Computed values

Formula & Symmetry & System & Functional & Remark & Result & measured \\
\hline
KMoPO5Cl & P4/nmm & (100) facet, film thickness 9.7 Å & r2SCAN meta-GGA & - & ionisation energy 5.7 eV & - \\
Ca2Ir2GaAl & C2/c & Ag substituting for Ir, 1 in 8 & DFT (PBEsol) & doubtful & substitutional energy 0.8 eV & - \\
CaZr2TeO8 & Cmmm & P-for-O substitution (P(O)) (next to 1 Ca, 1 Te and 1 Zr), on 1 of 16 sublattice sites & DFT (PBEsol) & - & substitutional energy 5.2 eV & - \\
Ag7Al3 & P-1 & (100) surface, 7.8 Å film & optB88-vdW & doubtful & electronic density of states near the Fermi level (within about 0.2 eV) 0.271 states/eV per atom & - \\
chalcopyrite AgAlS2 & - & - & N12-SX & - & calculated maximum bandgap in the neighbourhood of the Fermi energy 3.294 eV; calculated highest occupied to lowest unoccupied eigenvalue gap 3.294 eV & band gap 3.13 eV (chalcopyrite) \\
Sc3AsTe3 & P21/m & neutral As vacancy (V(As)), 28 atoms/cell & HSE12s & - & electronic density of states near the Fermi level (within about 0.4 eV) 0.195 states/eV per atom & - \\
Mo2SeTe3 & P2/m & - & HSE12 & - & calculated VBM–CBM gap 1.2 eV & - \\
VMnCoSi & F-43m & (110) surface, 4.0 Å film & r2SCAN meta-GGA & doubtful: it includes the strain energy of another functional's geometry & E_surf 2.3 J m⁻² & - \\
KBiSeTe & R3m & - & HSE06 hybrid DFT & - & volume per atom 34 Å³/atom & - \\
Ba4Cu8TeSe7 & Pm & - & HSE06 hybrid DFT & - & calculated VBM–CBM gap 1.7 eV & - \\
CaY2Se4 & P2/m & neutral Se vacancy (5-fold site), 28-atom cell & SOGGA11-X & - & calculated highest occupied to lowest unoccupied eigenvalue gap 2.129 eV; total spin moment ms of the cell 0.000 μB; largest on-site spin moment 0.000 μB & - \\
Zr2Ta2WC5 & Cm & neutral Zr vacancy (V(Zr)) (site 1 of 2), 30 atoms/cell & r2SCAN meta-GGA & - & electronic density of states near the Fermi level (within about 0.4 eV) 0.222 states/eV per atom & - \\